Calculated properties

[r2SCAN] Ti2TaCo6Ge3 in Immm: formation energy = -0.42 eV per atom
[r2SCAN+U] Cs2VF5 in P4/mmm: formation energy = -3.20 eV per atom
[r2SCAN+rVV10] CsTl2BrF2 in P-3m1: formation energy = -1.88 eV per atom
[r2SCAN] K4LaPtSi3 in Pmmn: formation energy = -0.45 eV per atom
[PBE] Sr6Sn2NH in Fm-3m: formation energy = -0.67 eV per atom
[PBE] La4O5Se in P-3m1: formation energy = -3.23 eV per atom
[PBE+U] CaMn2TeCl4 in P-3m1: formation energy = -1.69 eV per atom
[PBE0] RaHfF6 in R-3: formation energy = -4.01 eV per atom
[r2SCAN] LaRhTl2 in Cmcm: formation energy = -0.50 eV per atom
[HSE06] HgPtF6 in R-3m: formation energy = -1.43 eV per atom
[r2SCAN+U+rVV10] Ti2VCl6 in C2/m: formation energy = -1.79 eV per atom
[HSE06] CsAlTe2 in I4/mcm: formation energy = -0.94 eV per atom
[r2SCAN+rVV10] SiO2 in I4/mcm: formation energy = -2.61 eV per atom; vs measured: SiO2 (α quartz, P3121): formation enthalpy -3.15 eV/atom (298.15 K)
[r2SCAN] NbPSe3 in R-3: formation energy = -0.38 eV per atom
[r2SCAN+rVV10] Cu3PtTe2I3 in P3m1: formation energy = -0.25 eV per atom
[r2SCAN+rVV10] scheelite-type LiBiMo2O8 in I-4: formation energy = -2.06 eV per atom